DFT results

HfZrAsP in P3̄m1, Y(Hf) center, 1 in 8 by r2SCAN meta-GGA => cell length a 3.751 Å, c lattice constant 12.72 Å, average nearest-neighbor distance at the 6-coordinate dopant site 2.750 Å, relative change in volume per atom 1.466 %
tantalum diboride (TaB₂) in I4₁/amd, (100) surface, 9.5 Å film by r2SCAN meta-GGA => vacuum work function 5.06 eV; vs experiment: TaB2 (P6/mmm): work function 4.09 eV (298 K)
tetragonal CsAgCl₂, (100) surface, 12.4 Å film by mBEEF => ionization potential (IP) 5.60 eV
Y₄BiTe₃ in I4/mmm, (100) surface, 6.1 Å film by HSE06 hybrid DFT => vacuum work function 3.34 eV
PdSe6Cl2 in P21/c by r2SCAN+rVV10 => cell length a 4.291 Å, cell parameter along the b axis 8.493 Å, c lattice constant 12.96 Å
MoRu₂Co in P6̄m2, (112̄0) surface, 6.7 Å film by WC => magnetization M 0.52 μB per atom
Sc5CuS8 in F-43m by r2SCAN meta-GGA => CBM effective mass 0.62 m0
YRhPdZn in F4̄3m, (110) surface, 11.4 Å film by HLE17 => density of states within about 0.2 eV of the Fermi energy 0.484 states/eV per atom